DFT results

Q: What does PBEsol, for the best-conducting or the mean polarisation give for NbO2 (space group Pbcn) (wavelength: 633, thickness: 200)?
A: The lowest plasmon energy (best-conducting or mean polarization) is 2.91 eV.

Q: What does r2SCAN, for the best-conducting or the mean polarisation give for cubic PtAlSi (space group F-43m)?
A: The lowest plasmon energy (best-conducting or mean polarization) is 2.33 eV.

Task: estimate the r2SCAN, for the best-conducting or the mean polarisation result for tetragonal CsOs2B2 (space group I4/mmm) (wavelength: 633, thickness: 10).
Answer: lowest plasmon energy (best-conducting or mean polarization) 1.25 eV

Q: What does r2SCAN, for the best-conducting or the mean polarisation give for trigonal CaScMg6B4 (space group P3m1)?
A: The lowest plasmon energy (best-conducting or mean polarization) is 6.53 eV.

Task: estimate the PBE, for the best-conducting or the mean polarisation result for AcSiBr (space group P-3m1) (wavelength: 633, thickness: 10).
Answer: lowest plasmon energy (best-conducting or mean polarization) 10.68 eV

Q: What does r2SCAN, for the best-conducting or the mean polarisation give for trigonal Sc2Hf3Ti7N12 (space group P-3m1)?
A: The lowest plasmon energy (best-conducting or mean polarization) is 2.69 eV.

Task: estimate the PBEsol, for the best-conducting or the mean polarisation result for cubic PdPtIn2 (space group Fm-3m) (wavelength: 800, thickness: 10) (remark: above a zero of ε1 at 2.43 eV that is too damped to count).
Answer: lowest plasmon energy (best-conducting or mean polarization) 11.11 eV

Q: What does PBE, for the best-conducting or the mean polarisation give for cubic MgPd2Sn (space group Fm-3m) (wavelength: 633, thickness: 10)?
A: The lowest plasmon energy (best-conducting or mean polarization) is 2.04 eV.